Computed values

compound  case  method  remark  areal density of contacts from the film's Pb to the electrode's Sr [per nm²]  shortest length of contacts from the film's Pb to the electrode's Sr [Å]  mean length of contacts from the film's Pb to the electrode's Sr [Å]
tetragonal PbZr$_{0.5}$Ti$_{0.5}$O$_{3}$(001) film (space group P4mm) between two short-circuited VO$_{2}$-terminated SrVO$_{3}$(001) electrodes  17 cation planes thick, ending in PbO, ordered alloy, cubic perovskite SrVO3 strained to fit the film, abrupt single-domain model, at the interface that the polarization points away from  r²SCAN+rVV10  not checked against measurements  6.3  3.91  3.91